rutile TiO2 with 4 Zr for Ti in 8 formula units, one quasi-random cell, stress-free, space group Cm, the ideal rutile cell's axes a ≤ b | PBEsol on r2SCAN+rVV10 geometries (remark: not checked against measurements; its symmetry isn't settled) | mean Born effective charge of O along a: -2.88 e | mean Born effective charge of O along b: -2.88 e | mean Born effective charge of O along c: -3.44 e
perovskite phase of CaZrO3, (110) film at +2% biaxial strain, space group Pnma, pseudocubic axes a ≤ b | PBEsol on r2SCAN+rVV10 geometries (remark: not checked against measurements) | mean Born effective charge of O along a: -2.77 e | mean Born effective charge of O along b: -2.77 e | mean Born effective charge of O along c: -2.69 e
perovskite SrTiO3 with 1 La for Sr and 1 Al for Ti in 4 formula units, lowest arrangement found, (001) film at -1% biaxial strain, space group P2, pseudocubic axes a ≤ b | PBEsol on r2SCAN+rVV10 geometries (remark: not checked against measurements; for one orientation of the dopants) | mean Born effective charge of O along a: -2.91 e | mean Born effective charge of O along b: -2.98 e | mean Born effective charge of O along c: -2.94 e
rutile TiO2/SnO2 (101) superlattice, 1 and 1 cation planes in turn, stress-free, space group Pc, the ideal rutile cell's axes | PBEsol on r2SCAN+rVV10 geometries (remark: not checked against measurements) | mean Born effective charge of O along a: -2.52 e | mean Born effective charge of O along b: -2.57 e | mean Born effective charge of O along c: -2.91 e
anatase TiO2:Bi,H (1 Bi replacing Ti, 1 interstitial H, 8-formula-unit cell), lowest arrangement found, stress-free, space group P1, the ideal anatase cell's axes a ≤ b | PBEsol on r2SCAN+rVV10 geometries (remark: not checked against measurements) | mean Born effective charge of O along a: -2.89 e | mean Born effective charge of O along b: -3.10 e | mean Born effective charge of O along c: -2.76 e | mean Born effective charge of H along a: 0.30 e | mean Born effective charge of H along b: 0.93 e | mean Born effective charge of H along c: 0.38 e
TiO2:Si (rutile, 1 Si_Ti in 8 f.u.), (101) film clamped to the lattice of SnO2, space group P1, the ideal rutile cell's axes | PBEsol on r2SCAN+rVV10 geometries (remark: not checked against measurements) | mean Born effective charge of O along a: -2.44 e | mean Born effective charge of O along b: -2.42 e | mean Born effective charge of O along c: -3.43 e
perovskite SrHfO3 with 1 Mg for Hf and 2 La for Sr in 8 formula units, lowest arrangement found, stress-free, space group P1, pseudocubic axes a ≤ b ≤ c | PBEsol on r2SCAN+rVV10 geometries (remark: not checked against measurements) | mean Born effective charge of O along a: -2.65 e | mean Born effective charge of O along b: -2.69 e | mean Born effective charge of O along c: -2.69 e
Ti-substituted SrTiO3 perovskite (1 Ti replacing Sr, 1 Sr vacancy, 8-f.u. cell), lowest arrangement found, stress-free, space group P1, pseudocubic axes a ≤ b ≤ c | PBEsol on r2SCAN+rVV10 geometries (remark: not checked against measurements; functionals give different space groups) | mean Born effective charge of O along a: -2.95 e | mean Born effective charge of O along b: -3.03 e | mean Born effective charge of O along c: -2.61 e
perovskite BaTiO3, (001) film at +3% biaxial strain, space group Amm2, pseudocubic axes a ≤ b | PBEsol on r2SCAN+rVV10 geometries (remark: not checked against measurements) | mean Born effective charge of O along a: -2.69 e | mean Born effective charge of O along b: -2.69 e | mean Born effective charge of O along c: -3.14 e
TiO2:Al (rutile, 2 Al_Ti + 1 V_O in 8 f.u.), lowest arrangement found, (001) film at +1% biaxial strain, space group Cm, the ideal rutile cell's axes a ≤ b | PBEsol on r2SCAN+rVV10 geometries (remark: not checked against measurements) | mean Born effective charge of O along a: -2.49 e | mean Born effective charge of O along b: -2.49 e | mean Born effective charge of O along c: -3.02 e
Ruddlesden-Popper Sr5Ti4O13, stress-free, space group Ccce, the ideal Ruddlesden-Popper cell's axes a ≤ b | PBEsol on r2SCAN+rVV10 geometries (remark: not checked against measurements) | mean Born effective charge of O along a: -3.16 e | mean Born effective charge of O along b: -3.16 e | mean Born effective charge of O along c: -2.99 e
rock-salt MgO with 2 Sr for Mg in 16 formula units, one quasi-random cell, stress-free, space group Fmmm, pseudocubic axes a ≤ b ≤ c | PBEsol on r2SCAN+rVV10 geometries (remark: not checked against measurements) | mean Born effective charge of O along a: -2.07 e | mean Born effective charge of O along b: -2.07 e | mean Born effective charge of O along c: -2.06 e
TiO2:Sc (rutile, 2 Sc_Ti + 1 V_O in 8 f.u.), lowest arrangement found, stress-free, space group Imm2, the ideal rutile cell's axes a ≤ b | PBEsol on r2SCAN+rVV10 geometries (remark: not checked against measurements) | mean Born effective charge of O along a: -2.70 e | mean Born effective charge of O along b: -2.70 e | mean Born effective charge of O along c: -3.12 e
perovskite CdSnO3, stress-free, space group Pnma, pseudocubic axes a ≤ b ≤ c | PBEsol on r2SCAN+rVV10 geometries (remark: not checked against measurements) | mean Born effective charge of O along a: -2.27 e | mean Born effective charge of O along b: -2.27 e | mean Born effective charge of O along c: -2.25 e
rutile TiO2/SnO2 (001) superlattice, 2 and 1 cation planes in turn, stress-free, space group P21/c, the ideal rutile cell's axes a ≤ b | PBEsol on r2SCAN+rVV10 geometries (remark: not checked against measurements; the rutile cell can't hold a distortion that may lower it) | mean Born effective charge of O along a: -2.76 e | mean Born effective charge of O along b: -2.79 e | mean Born effective charge of O along c: -3.18 e
rock-salt MgO with 5 Be for Mg in 16 formula units, one quasi-random cell, stress-free, space group P1, pseudocubic axes a ≤ b ≤ c | PBEsol on r2SCAN+rVV10 geometries (remark: not checked against measurements) | mean Born effective charge of O along a: -1.93 e | mean Born effective charge of O along b: -1.93 e | mean Born effective charge of O along c: -1.93 e
rutile TiO2/ZrO2 (100) superlattice, 2 and 2 cation planes in turn, stress-free, space group Pc, the ideal rutile cell's axes | PBEsol on r2SCAN+rVV10 geometries (remark: not checked against measurements) | mean Born effective charge of O along a: -2.89 e | mean Born effective charge of O along b: -2.92 e | mean Born effective charge of O along c: -3.12 e
perovskite phase of SrTiO3, (001) film clamped to the lattice of BaSnO3, space group Ima2, pseudocubic axes a ≤ b | PBEsol on r2SCAN+rVV10 geometries (remark: not checked against measurements) | mean Born effective charge of O along a: -2.56 e | mean Born effective charge of O along b: -2.56 e | mean Born effective charge of O along c: -2.97 e
anatase TiO2:Al,Li (1 Al replacing Ti, 1 interstitial Li, 8-formula-unit cell), lowest arrangement found, stress-free, space group P222, the ideal anatase cell's axes a ≤ b | PBEsol on r2SCAN+rVV10 geometries (remark: not checked against measurements) | mean Born effective charge of O along a: -3.06 e | mean Born effective charge of O along b: -3.06 e | mean Born effective charge of O along c: -2.69 e | mean Born effective charge of Li along a: 0.97 e | mean Born effective charge of Li along b: 0.97 e | mean Born effective charge of Li along c: 1.09 e
TiO2:Zr (rutile, 1 Zr_Ti in 8 f.u.), (101) film clamped to the lattice of SnO2, space group P1, the ideal rutile cell's axes | PBEsol on r2SCAN+rVV10 geometries (remark: not checked against measurements; for one orientation of the dopants) | mean Born effective charge of O along a: -2.74 e | mean Born effective charge of O along b: -2.73 e | mean Born effective charge of O along c: -3.63 e
perovskite phase of NaTaO3, (001) film at +3% biaxial strain, space group Cc, pseudocubic axes a ≤ b | PBEsol on r2SCAN+rVV10 geometries (remark: not checked against measurements) | mean Born effective charge of O along a: -2.91 e | mean Born effective charge of O along b: -2.91 e | mean Born effective charge of O along c: -3.06 e
perovskite LaScO3, (110) film at -2% biaxial strain, space group Pnma, pseudocubic axes a ≤ b | PBEsol on r2SCAN+rVV10 geometries (remark: not checked against measurements) | mean Born effective charge of O along a: -2.78 e | mean Born effective charge of O along b: -2.78 e | mean Born effective charge of O along c: -2.69 e
anatase TiO2:Sc,H (2 Sc replacing Ti, 2 interstitial H, 8-formula-unit cell), lowest arrangement found, stress-free, space group P-1, the ideal anatase cell's axes a ≤ b | PBEsol on r2SCAN+rVV10 geometries (remark: not checked against measurements) | mean Born effective charge of O along a: -2.70 e | mean Born effective charge of O along b: -3.05 e | mean Born effective charge of O along c: -2.43 e | mean Born effective charge of H along a: 0.38 e | mean Born effective charge of H along b: 0.73 e | mean Born effective charge of H along c: 0.44 e
(Al + F)-doped rutile TiO2 (8-f.u. cell, 1 Ti replaced with Al, 1 O replaced with F), lowest arrangement found, (101) film clamped to the lattice of SnO2, space group P1, the ideal rutile cell's axes | PBEsol on r2SCAN+rVV10 geometries (remark: not checked against measurements; for one orientation of the dopants) | mean Born effective charge of O along a: -2.55 e | mean Born effective charge of O along b: -2.54 e | mean Born effective charge of O along c: -3.27 e | mean Born effective charge of F along a: -1.39 e | mean Born effective charge of F along b: -1.49 e | mean Born effective charge of F along c: -1.81 e
perovskite phase of NdGaO3, stress-free, space group Pnma, pseudocubic axes a ≤ b ≤ c | PBEsol on r2SCAN+rVV10 geometries (remark: not checked against measurements) | mean Born effective charge of O along a: -2.42 e | mean Born effective charge of O along b: -2.50 e | mean Born effective charge of O along c: -2.50 e
cell of 16 MgO formula units in the NaCl structure with 4 Ca substituting for Mg, one quasi-random cell, stress-free, space group P1, pseudocubic axes a ≤ b ≤ c | PBEsol on r2SCAN+rVV10 geometries (remark: not checked against measurements) | mean Born effective charge of O along a: -2.09 e | mean Born effective charge of O along b: -2.09 e | mean Born effective charge of O along c: -2.11 e
anatase TiO2 co-doped with 1 W on Ti and 2 N on O sites per 8 formula units, lowest arrangement found, stress-free, space group Cm, the ideal anatase cell's axes a ≤ b | PBEsol on r2SCAN+rVV10 geometries (remark: not checked against measurements) | mean Born effective charge of O along a: -3.59 e | mean Born effective charge of O along b: -2.90 e | mean Born effective charge of O along c: -2.91 e | mean Born effective charge of N along a: -1.04 e | mean Born effective charge of N along b: -5.53 e | mean Born effective charge of N along c: -2.62 e
Hf-site co-substituted SrHfO3 perovskite (1 Al + 1 Ta, 8-f.u. cell), lowest arrangement found, stress-free, space group P-1, pseudocubic axes a ≤ b ≤ c | PBEsol on r2SCAN+rVV10 geometries (remark: not checked against measurements) | mean Born effective charge of O along a: -2.71 e | mean Born effective charge of O along b: -2.71 e | mean Born effective charge of O along c: -2.70 e
perovskite phase of SrSnO3, (001) film at -1% biaxial strain, space group P21/m, pseudocubic axes a ≤ b | PBEsol on r2SCAN+rVV10 geometries (remark: not checked against measurements) | mean Born effective charge of O along a: -2.26 e | mean Born effective charge of O along b: -2.25 e | mean Born effective charge of O along c: -2.29 e
perovskite phase of PbSnO3, stress-free, space group R3c, pseudocubic axes a ≤ b ≤ c | PBEsol on r2SCAN+rVV10 geometries (remark: not checked against measurements) | mean Born effective charge of O along a: -2.69 e | mean Born effective charge of O along b: -2.69 e | mean Born effective charge of O along c: -2.69 e
rutile TiO2 with 1 Ti replaced by Al and 1 interstitial hydrogen in a supercell of 8 formula units, lowest arrangement found, (101) film clamped to the lattice of IrO2, space group P1, the ideal rutile cell's axes | PBEsol on r2SCAN+rVV10 geometries (remark: not checked against measurements; for one orientation of the dopants) | mean Born effective charge of O along a: -2.92 e | mean Born effective charge of O along b: -2.75 e | mean Born effective charge of O along c: -3.31 e | mean Born effective charge of H along a: 0.61 e | mean Born effective charge of H along b: 0.88 e | mean Born effective charge of H along c: 0.42 e
anatase TiO2 with 1 Ca for Ti and 2 interstitial H in 16 formula units, lowest arrangement found, stress-free, space group C2, the ideal anatase cell's axes a ≤ b | PBEsol on r2SCAN+rVV10 geometries (remark: not checked against measurements) | mean Born effective charge of O along a: -3.04 e | mean Born effective charge of O along b: -3.04 e | mean Born effective charge of O along c: -2.71 e | mean Born effective charge of H along a: 0.56 e | mean Born effective charge of H along b: 0.56 e | mean Born effective charge of H along c: 0.36 e